Simulation summary

* amorphous In-Ga-Zn oxide (In:Ga:Zn = 3:2:1), Ga atom (with a share of the trapped electrons; neighbours O at 1.83, 1.89 and 1.91 Å; nearest metal Ga at 2.44 Å; 1.66 Å from the defect) at an O vacancy (charge 0; the missing O was bonded to 2 In and 2 Ga; nearest metals Ga at 1.7 Å, Ga at 1.8 Å, In at 2.0 Å, In at 2.4 Å and In at 3.5 Å): LAK ΔSCF on r2SCAN geometries (remark: not checked against measurements; a learned potential made the glass; includes a lasting rearrangement of the glass) ΔBE(Ga 2p) relative to the Ga mean in the defect-free film -0.35 eV
* non-crystalline In-Ga oxide of metal composition In:Ga = 1:5, Ga atom (neighbours O at 1.81, 1.83, 1.88 and 2.07 Å; nearest metal Ga at 2.84 Å; 2.88 Å from the defect) at an O vacancy (charge +2; the missing O was bonded to 1 In and 2 Ga; nearest metals In at 2.3 Å, Ga at 2.5 Å, Ga at 2.9 Å, Ga at 3.1 Å and Ga at 3.3 Å): r2SCAN ΔSCF (remark: not checked against measurements; a learned potential made the glass; includes a lasting rearrangement of the glass; without the cell's charged background, about 0.2 eV higher per unit of positive charge) ΔBE(Ga 2p) relative to the Ga mean in the defect-free film 0.89 eV
* amorphous Ga-Zn oxide (Ga:Zn = 1:1), Ga atom (neighbours O at 1.82, 1.84, 1.85 and 1.86 Å; nearest metal Ga at 2.80 Å; 2.42 Å from the defect) at interstitial H (charge +1; as a hydroxyl; nearest metals Ga at 2.4 Å, Zn at 2.6 Å, Ga at 2.7 Å, Zn at 2.9 Å and Ga at 3.1 Å): r2SCAN ΔSCF (remark: not checked against measurements; a learned potential made the glass; without the cell's charged background, about 0.2 eV higher per unit of positive charge) ΔBE(Ga 2p) relative to the Ga mean in the defect-free film 0.09 eV
* non-crystalline Ga-Zn oxide of metal composition Ga:Zn = 5:1, Ga atom (with a share of the trapped electrons; neighbours O at 1.92, 1.98 and 2.09 Å; nearest metal Zn at 2.47 Å; 3.84 Å from the defect) at interstitial H (charge -1; as a hydroxyl; nearest metals Ga at 2.5 Å, Zn at 2.6 Å, Ga at 2.7 Å, Zn at 2.8 Å and Ga at 3.0 Å): r2SCAN ΔSCF (remark: not checked against measurements; a learned potential made the glass; metals trap two of the electrons; without the cell's charged background, about 0.2 eV higher per unit of positive charge) ΔBE(Ga 2p) relative to the Ga mean in the defect-free film -0.56 eV
* non-crystalline In–Ga–Zn oxide with [In]:[Ga]:[Zn] = 1:2:1, Ga atom (neighbours O at 1.86, 1.87 and 1.90 Å; H at 1.56 Å; nearest metal Ga at 2.99 Å; 1.56 Å from the defect) at interstitial H (charge -1; as H on metal; nearest metals Ga at 1.6 Å, Zn at 2.2 Å, Zn at 2.6 Å, Ga at 3.1 Å and Ga at 3.2 Å): r2SCAN ΔSCF (remark: not checked against measurements; a learned potential made the glass; usually not the lowest form at this charge; includes a lasting rearrangement of the glass; without the cell's charged background, about 0.2 eV higher per unit of positive charge) ΔBE(Ga 2p) relative to the Ga mean in the defect-free film -0.18 eV
* non-crystalline In-Ga oxide of metal composition In:Ga = 1:1, Ga atom (neighbours O at 1.84, 1.89, 1.92 and 2.01 Å; H at 1.71 Å; nearest metal Ga at 2.90 Å; 1.71 Å from the defect) at interstitial H (charge -1; as H on metal; nearest metals Ga at 1.7 Å, Ga at 2.0 Å, In at 3.1 Å, In at 3.1 Å and In at 3.3 Å): LAK ΔSCF on r2SCAN geometries (remark: not checked against measurements; a learned potential made the glass; usually not the lowest form at this charge; without the cell's charged background, about 0.2 eV higher per unit of positive charge) ΔBE(Ga 2p) relative to the Ga mean in the defect-free film -0.32 eV
* non-crystalline Ga-Zn oxide of metal composition Ga:Zn = 2:1, Ga atom (with a share of the trapped electrons; neighbours O at 1.83, 1.97 and 2.00 Å; nearest metal Ga at 2.46 Å; 2.41 Å from the defect) at interstitial H (charge -1; as a hydroxyl; nearest metals Zn at 2.4 Å, Ga at 2.4 Å, Ga at 2.4 Å, Zn at 2.5 Å and Ga at 2.6 Å): HSE06 ΔSCF on r2SCAN geometries (remark: not checked against measurements; a learned potential made the glass; metals trap two of the electrons; includes a lasting rearrangement of the glass; without the cell's charged background, about 0.2 eV higher per unit of positive charge) ΔBE(Ga 2p) relative to the Ga mean in the defect-free film -0.43 eV
* Al2O3/GaN(0001), Ga atom (bonded to 1 O at 1.89 Å and 3 N at 1.94 to 1.96 Å; 2.6 Å from the defect's centre; 0.9 Å into the GaN from the interface at the Ga face (0001) of GaN) at interstitial H (charge -1; 2.7 Å into the GaN from the interface at the Ga face (0001) of GaN) in a stack: HSE06 ΔSCF (remark: atoms' shifts narrowly missed their lab check; one small model of the interface; the glass has partly ordered) Ga 2p BE shift (reference: mean line position inside defect-free GaN) -0.15 eV
* non-crystalline In–Ga–Zn oxide with [In]:[Ga]:[Zn] = 2:3:1, Ga atom (with a share of the trapped electrons; neighbours O at 1.86, 1.87 and 1.93 Å; nearest metal Ga at 2.47 Å; 1.64 Å from the defect) at an O vacancy holding one H (charge -1; as H on metal; the missing O was bonded to 1 In, 2 Ga and 1 Zn; nearest metals Ga at 1.6 Å, Ga at 1.8 Å, Zn at 2.5 Å, In at 2.8 Å and Ga at 3.3 Å): r2SCAN ΔSCF (remark: not checked against measurements; a learned potential made the glass; metals trap two of the electrons, and in HSE06 such forms are almost never as stable as charge +1; without the cell's charged background, about 0.2 eV higher per unit of positive charge) ΔBE(Ga 2p) relative to the Ga mean in the defect-free film -0.21 eV
* non-crystalline In–Ga–Zn oxide with [In]:[Ga]:[Zn] = 2:1:2, Ga atom (with a share of the trapped electrons; neighbours O at 1.85, 1.85 and 1.91 Å; nearest metal Zn at 2.72 Å; 1.6 Å from the defect) at an O vacancy (charge 0; the missing O was bonded to 1 In, 1 Ga and 1 Zn; nearest metals Ga at 1.6 Å, In at 1.6 Å, Zn at 2.0 Å, In at 3.3 Å and Zn at 3.4 Å): LAK ΔSCF on r2SCAN geometries (remark: not checked against measurements; a learned potential made the glass) ΔBE(Ga 2p) relative to the Ga mean in the defect-free film -0.10 eV
* amorphous Ga2O3, Ga atom (neighbours O at 1.83, 1.87 and 1.87 Å; H at 1.69 Å; nearest metal Ga at 2.99 Å; 1.69 Å from the defect) at an O vacancy holding one H (charge +1; as H on metal; the missing O was bonded to 3 Ga; nearest metals Ga at 1.7 Å, Ga at 1.9 Å, Ga at 2.8 Å, Ga at 2.9 Å and Ga at 3.2 Å): LAK ΔSCF on r2SCAN geometries (remark: not checked against measurements; a learned potential made the glass; without the cell's charged background, about 0.2 eV higher per unit of positive charge) ΔBE(Ga 2p) relative to the Ga mean in the defect-free film 0.23 eV
* HfO2 on InGaZn4O7 (both amorphous), Ga atom (bonded to 6 O at 1.89 to 2.29 Å; 3.3 Å from the defect's centre; 0.2 Å into the amorphous InGaZn4O7 from the interface) at an O vacancy with added NH (charge +6; 1.6 Å into the amorphous InGaZn4O7 from the interface) in a stack: r2SCAN ΔSCF on HSE06 geometries (remark: atoms' shifts narrowly missed their lab check; one small model of the interface; includes a wider rearrangement of the stack; an unsure alignment; atoms move off their sites; the passivant doesn't stay bonded at the defect) Ga 2p BE shift (reference: mean peak position inside the amorphous InGaZn4O7, defect absent) 0.25 eV
* non-crystalline Ga-Zn oxide of metal composition Ga:Zn = 1:2, Ga atom (with a share of the trapped electrons; neighbours O at 1.83, 1.90 and 1.91 Å; nearest metal Ga at 2.48 Å; 1.43 Å from the defect) at an O vacancy (charge 0; the missing O was bonded to 3 Ga; nearest metals Ga at 1.4 Å, Ga at 1.7 Å, Ga at 2.4 Å, Zn at 3.4 Å and Zn at 3.7 Å): HSE06 ΔSCF on r2SCAN geometries (remark: not checked against measurements; a learned potential made the glass; includes a lasting rearrangement of the glass) ΔBE(Ga 2p) relative to the Ga mean in the defect-free film -0.16 eV
* non-crystalline In–Ga–Zn oxide with [In]:[Ga]:[Zn] = 1:1:2, Ga atom (neighbours O at 1.83, 1.84 and 1.85 Å; H at 1.62 Å; nearest metal Ga at 3.08 Å; 1.62 Å from the defect) at an O vacancy with one H 3.1 Å away (charge -1; as H on metal; the missing O was bonded to 2 Ga and 1 Zn; the metals nearest to the vacant site are In at 1.8 Å, Zn at 2.1 Å, Ga at 2.7 Å, In at 3.0 Å and Ga at 3.1 Å): LAK ΔSCF on r2SCAN geometries (remark: not checked against measurements; a learned potential made the glass; it may ionize in a larger cell; metals trap two of the electrons, and in HSE06 such forms are almost never as stable as charge +1; without the cell's charged background, about 0.2 eV higher per unit of positive charge) ΔBE(Ga 2p) relative to the Ga mean in the defect-free film -0.20 eV
* amorphous Ga-Zn oxide (Ga:Zn = 1:5), Ga atom (neighbours O at 1.78, 1.80 and 1.81 Å; nearest metal Zn at 2.87 Å; 1.88 Å from the defect) at an O vacancy (charge +2; the missing O was bonded to 2 Ga and 1 Zn; nearest metals Ga at 1.9 Å, Zn at 2.2 Å, Zn at 3.3 Å, Zn at 3.5 Å and Zn at 3.5 Å): LAK ΔSCF on r2SCAN geometries (remark: not checked against measurements; a learned potential made the glass; includes a lasting rearrangement of the glass; without the cell's charged background, about 0.2 eV higher per unit of positive charge) ΔBE(Ga 2p) relative to the Ga mean in the defect-free film 0.71 eV
* non-crystalline In–Ga–Zn oxide with [In]:[Ga]:[Zn] = 1:4:1, Ga atom (neighbours O at 1.80, 1.83, 1.88 and 1.96 Å; nearest metal Ga at 3.09 Å; 3.34 Å from the defect) at an O vacancy (charge +2; the missing O was bonded to 3 Ga; nearest metals Ga at 2.4 Å, Ga at 2.8 Å, Ga at 2.9 Å, Ga at 3.2 Å and Ga at 3.3 Å): HSE06 ΔSCF on r2SCAN geometries (remark: not checked against measurements; a learned potential made the glass; includes a lasting rearrangement of the glass; without the cell's charged background, about 0.2 eV higher per unit of positive charge) ΔBE(Ga 2p) relative to the Ga mean in the defect-free film 0.29 eV
* commensurately strained Al0.25Ga0.75N on (0001) GaN, Ga atom (bonded to 4 N at 1.92 to 1.95 Å; 3.8 Å from the defect's centre; 6.2 Å into the GaN from the interface at the Ga face (0001) of GaN) at interstitial H (charge -1; 2.9 Å into the GaN from the interface at the Ga face (0001) of GaN) in a stack: r2SCAN ΔSCF on HSE06 geometries (remark: atoms' shifts narrowly missed their lab check; one small model of the interface; the alloy is an ordered stand-in) change in the same atom's Ga 2p binding energy on introducing the defect -0.44 eV
* non-crystalline In-Ga oxide of metal composition In:Ga = 3:1, nearest metal to an H on metal at an O vacancy holding one H (charge +1): r2SCAN ΔSCF (remark: not checked against measurements; a learned potential made the glass; without the cell's charged background, about 0.2 eV higher per unit of positive charge; some sites aren't minima in HSE06; some sites include a lasting rearrangement of the glass) average Ga 2p binding energy shift for 10 sites occupied by Ga, with respect to the Ga average in the defect-free film 0.17 eV, minimum Ga 2p core-level binding-energy shift over 10 Ga sites (relative to the Ga mean in the defect-free film) -0.11 eV, highest Ga 2p core-level shift among 10 Ga sites, relative to the mean Ga 2p binding energy of the defect-free film 0.48 eV, average Ga 2p BE shift for the 7 sites with 3 O and 1 H nearest neighbors (vs. the Ga mean in the defect-free film) 0.18 eV, average Ga 2p BE shift for the 3 sites with 4 O and 1 H nearest neighbors (vs. the Ga mean in the defect-free film) 0.15 eV
* non-crystalline In-Ga oxide of metal composition In:Ga = 1:2, Ga atom (neighbours O at 1.86, 1.88, 1.89 and 2.05 Å; H at 1.70 Å; nearest metal Ga at 2.78 Å; 1.7 Å from the defect) at an O vacancy holding one H (charge +1; as H on metal; the missing O was bonded to 1 In and 3 Ga; nearest metals Ga at 1.9 Å, Ga at 1.9 Å, Ga at 2.2 Å, In at 2.3 Å and Ga at 3.4 Å): HSE06 ΔSCF on r2SCAN geometries (remark: not checked against measurements; a learned potential made the glass; without the cell's charged background, about 0.2 eV higher per unit of positive charge) ΔBE(Ga 2p) relative to the Ga mean in the defect-free film 0.00 eV
* non-crystalline In-Ga oxide of metal composition In:Ga = 2:1, Ga atom (with a share of the trapped electrons; neighbours O at 1.82, 1.95 and 2.02 Å; nearest metal Ga at 2.49 Å; 2.31 Å from the defect) at an O vacancy holding one H (charge -1; as H on metal; the missing O was bonded to 2 In and 2 Ga; nearest metals In at 1.9 Å, Ga at 2.1 Å, In at 2.2 Å, Ga at 2.3 Å and Ga at 3.4 Å): HSE06 ΔSCF on r2SCAN geometries (remark: not checked against measurements; a learned potential made the glass; it may ionize in a larger cell; metals trap two of the electrons, and in HSE06 such forms are almost never as stable as charge +1; includes a lasting rearrangement of the glass; without the cell's charged background, about 0.2 eV higher per unit of positive charge) ΔBE(Ga 2p) relative to the Ga mean in the defect-free film -0.57 eV
* Si3N4 on polar-face Al0.25Ga0.75N, Ga atom (bonded to 3 N at 1.88 to 1.89 Å; 2.3 Å from the defect's centre; 1.1 Å into the Al0.25Ga0.75N from the interface at the metal face (0001) of Al0.25Ga0.75N) at an N vacancy (charge +3; 1.2 Å into the amorphous Si3N4 from the interface at the metal face (0001) of Al0.25Ga0.75N) in a stack: PBEsol ΔSCF on HSE06 geometries (remark: atoms' shifts narrowly missed their lab check; one small model of the interface) change in the same atom's Ga 2p binding energy on introducing the defect 1.80 eV, initial-state component of the Ga 2p CLS vs. the same atom in the defect-free cell 1.95 eV, ΔE_B^final(Ga 2p), screening term only, vs. the same atom without the defect -0.15 eV
* SiO2 on InGaZnO4 (both amorphous), Ga atom (bonded to 4 O at 1.81 to 1.95 Å; 3.4 Å from the defect's centre; 3.6 Å into the amorphous InGaZnO4 from the interface) at an O vacancy with 2 N in place of 2 O beside it (charge 0; 1.0 Å into the amorphous InGaZnO4 from the interface) in a stack: HSE06 ΔSCF (remark: atoms' shifts narrowly missed their lab check; one small model of the interface; includes a wider rearrangement of the stack) Ga 2p BE shift (reference: mean peak position inside the amorphous InGaZnO4, defect absent) -0.03 eV
* amorphous InGaZnO4 of low density (5.53 g/cm³), Ga atom (neighbours O at 1.83, 1.88 and 1.94 Å; H at 1.56 Å; nearest metal Zn at 3.02 Å; 1.56 Å from the defect) at an O vacancy with one H 2.7 Å away (charge -1; as H on metal; the missing O was bonded to 1 Ga and 2 Zn; the metals nearest to the vacant site are Ga at 1.4 Å, Zn at 1.8 Å, Ga at 2.9 Å, Zn at 3.4 Å and Ga at 3.7 Å): HSE06 ΔSCF on r2SCAN geometries (remark: not checked against measurements; a learned potential made the glass; metals trap two of the electrons, and in HSE06 such forms are almost never as stable as charge +1; without the cell's charged background, about 0.2 eV higher per unit of positive charge) ΔBE(Ga 2p) relative to the Ga mean in the defect-free film -0.15 eV
* cation-terminated In0.5Ga0.5As(001) capped with Al2O3, Ga atom (bonded to 1 F at 1.79 Å, 1 O at 1.89 Å and 2 As at 2.45 to 2.54 Å; bonded to the added F; 0.6 Å into the In0.5Ga0.5As from the interface) at a Ga dangling bond (backed by two As and one O) with added F (charge 0; 0.1 Å into the In0.5Ga0.5As from the interface) in a stack: r2SCAN ΔSCF on HSE06 geometries (remark: atoms' shifts narrowly missed their lab check; one small model of the interface; the alloy is an ordered stand-in) Ga 2p BE shift (reference: mean line position inside defect-free In0.5Ga0.5As) 0.26 eV
* non-crystalline In–Ga–Zn oxide with [In]:[Ga]:[Zn] = 3:1:1, Ga atom (neighbours O at 1.82, 1.88 and 1.92 Å; H at 1.62 Å; nearest metal Ga at 3.09 Å; 1.62 Å from the defect) at an O vacancy holding two H (charge +2; as one H on metal and a hydroxyl; the missing O was bonded to 2 In and 1 Ga; nearest metals Ga at 1.7 Å, In at 2.3 Å, In at 2.9 Å, In at 3.3 Å and Zn at 3.4 Å): r2SCAN ΔSCF (remark: not checked against measurements; a learned potential made the glass; includes a lasting rearrangement of the glass; without the cell's charged background, about 0.2 eV higher per unit of positive charge) ΔBE(Ga 2p) relative to the Ga mean in the defect-free film 0.67 eV